Crystal; Space group; Case; Theory; Remark; Result
five-coordinate site of GaF3(01-12); -; reaction Ga* + 3 F* + Zn(C2H5)2(g) → Ga vacancy + GaF2(C2H5)(g) + ZnF(C2H5)(g) at a top Ga atom (originally bonded to 5 F), 2.01 nm² surface cell; RPBE//r²SCAN+rVV10; r2SCAN+rVV10 missed its lab check on which materials etch; overall reaction energy per atom removed 1.55 eV
gaseous MoBr2; -; name: molybdenum dibromide; binary-encounter-Bethe (BEB) theory on Hartree-Fock orbitals with an ωB97M-V threshold; "not checked against measurements; Hartree-Fock's electronic state may differ from DFT's"; "total electron-impact ionization cross section at 10 eV 0.116 Å²; total electron-impact ionization cross section at 12 eV 0.736 Å²; total electron-impact ionization cross section at 15 eV 2.98 Å²; total electron-impact ionization cross section at 20 eV 6.34 Å²; total electron-impact ionization cross section at 30 eV 10.1 Å²; total electron-impact ionization cross section at 50 eV 12.5 Å²"
SOCl2 adsorbed on the hydroxylated monoclinic HfO2 (-111) surface (2.3 terminal OH/nm² and 2.3 bridging OH/nm²); -; molecular adsorption, coverage 0.76 nm⁻²; r²SCAN+rVV10; "partly dissociated, with a bond stretched by over 18%; at best metastable, as a reacted form is lower in r2SCAN+rVV10"; "deformation energy of the surface 2.53 eV; deformation energy of the adsorbate 1.95 eV; interaction energy of the deformed adsorbate and surface -6.02 eV; nonlocal dispersion term of the adsorption energy -0.45 eV; zero-point energy change on adsorption 0.06 eV; highest harmonic wavenumber of the adsorbate 1223 cm-1"
gallium zinc oxide (amorphous, 5 Ga per 1 Zn); -; "O atom (of a hydroxyl; neighbours Ga at 1.95 Å (which has 4 O), Ga at 1.99 Å (5 O); H at 0.977 Å; 0.98 Å from the defect) at interstitial H (charge +1; as a hydroxyl; nearest metals Ga at 2.5 Å, Ga at 2.5 Å, Zn at 2.6 Å, Zn at 2.9 Å and Ga at 3.1 Å)"; HSE06 on r²SCAN geometries; "such values missed their lab check; a learned potential made the glass"; "quadrupole coupling C_Q of ¹⁷O -6.31 MHz; field-gradient asymmetry η 0.84"
BCl3 on amorphous Al2O3 with fluorine at 7.2 per nm²; -; molecular adsorption, coverage 0.90 nm⁻²; r²SCAN+rVV10; "not checked against measurements; partly dissociated, with a bond stretched by over 18%; one small patch, and a learned potential made the glass; the surface is metastable, as it has a lower form; at best metastable, as a reacted form is lower in r2SCAN+rVV10; a bond of the surface opens"; adsorption energy (negative if bound) -1.53 eV
individual Ar atom on a suspended single-layer h-BN membrane with an isolated boron monovacancy; -; -; r²SCAN+rVV10; -; zero-point correction to the energy relative to the free gas (at the transition state for passing through) 0.040 eV
indium gallium oxide (amorphous, 1 In per 5 Ga); -; "O atom (neighbours Ga at 1.84 Å (which has 4 O), Ga at 1.86 Å (4 O), In at 2.13 Å (5 O); 5.37 Å from the defect) at an O vacancy holding one H (charge 0; as H on metal; the missing O was bonded to 3 Ga; nearest metals Ga at 1.7 Å, Ga at 1.8 Å, Ga at 2.2 Å, Ga at 3.4 Å and Ga at 3.5 Å)"; LAK on r²SCAN geometries; "a learned potential made the glass; it may ionize in a larger cell; this form is never the stable one in HSE06"; "net s spin on the atom (in its PAW sphere) 0.013 electrons; net p spin on the atom (in its PAW sphere) 0.049 electrons"
Al3Sc; Pm-3m, no. 221; Al–Sc vacancy pair; PBEsol + transition-state theory with r²SCAN vibrations; "the same calculation in r2SCAN missed its lab check on diffusion in compounds; a lower path may exist"; log10 of the defect's own diffusion coefficient in cm²/s at 300 °C -17.7
ligand-exchange equilibrium [NbO(O2)(OH)(H2O)3] + H2O2 ⇌ [Nb(O2)2(OH)(H2O)3] + H2O in water; -; ligand, in any protonation state: peroxide; PBE0-D3(BJ)/SMD//B3LYP-D4 with 12 explicit outer waters; not checked against measurements, and ωB97M-V/SMD's mean absolute error on binding constants is 1.8 log units; log10 of the equilibrium constant at 25 °C 4.8
near-interfacial V_O defect containing 2 added H atoms, a-HfO2 on a-InGaZn4O7; -; 1.8 Å into the a-InGaZn4O7 from interface 1; TASK; "one site in one model; the glass itself may hold the carrier; the passivant doesn't stay bonded at the defect; its depth differs with its charge; the same calculation in HSE06 missed its lab check"; transition level above valence band of amorphous InGaZn4O7 (+4/+2) 1.91 eV
low-density a-InGaZnO4 model with ρ = 5.24 g·cm⁻³; -; O atom (bonded to 2 In and 1 Zn at 1.90 to 2.13 Å), undefected host, quenched structure no. 5; LAK on r²SCAN geometries; "such values missed their lab check; a learned potential made the glass"; quadrupole coupling C_Q of ¹⁷O 5.02 MHz
gas-phase reaction W(OMe)6 → W(OMe)5 + OMe; -; -; PBE0-D3(BJ); -; "W-O distance to the leaving ligand in the reactant 1.907 Å; total Wiberg-Mayer bond order to the leaving ligand 0.82; relaxed force constant of the bond that breaks 315 N/m; Bader charge on the leaving ligand in the reactant -0.55 e; electronic dissociation energy to unrelaxed fragments 429 kJ/mol"
interstitial O in amorphous In2O3; -; at a site where it rests at charge 0 as a peroxide ion, with O bonded to In at 2.13 Å, In at 2.21 Å, and O bonded to In at 2.18 Å, In at 2.28 Å; HSE06 (relaxed in HSE06); "a learned potential made the glass; not checked against measurements, and a related check on crystals missed; one site in one model"; "transition level below conduction band (0/-1) -0.09 eV; transition level below conduction band (-1/-2) 0.81 eV; transition level above valence band (0/-2) 1.70 eV; transition level above valence band (0/-1) 2.15 eV; transition level above valence band (-1/-2) 1.25 eV"
the gas-phase dissociative electron attachment e⁻ + SnMe3(NSi2H6) → SnMe3 + NSi2H6⁻; -; -; r²SCAN-D4//ωB97X-D3(BJ); not checked against measurements; thermochemical threshold energy at 0 K 0.62 eV
gaseous Al(CH2CHCH2)(N(CH3)2)2; -; 10 Pa in N2 diluent (100 Pa); unimolecular rate theory on PBE0-D3(BJ); the same calculation in ωB97M-V missed its lab check on main-group rates; "log10 of the total one-step unimolecular decomposition rate in s⁻¹ (100 °C) -7.6; log10 of the total one-step unimolecular decomposition rate in s⁻¹ (200 °C) -3.3; log10 of the total one-step unimolecular decomposition rate in s⁻¹ (300 °C) -0.5; log10 of the total one-step unimolecular decomposition rate in s⁻¹ (400 °C) 1.5; temperature at which the total one-step unimolecular decomposition rate reaches 0.01 s⁻¹ 240 °C"
Ta(cyclo[CCHCHCHCH]) adsorbed on Al-terminated Al3Ta(110); -; -; optB88-vdW//rev-vdW-DF2; the same calculation in rev-vdW-DF2 missed its lab check; formation energy (against Ta(s), CH4(g) and H2(g)) 5.70 eV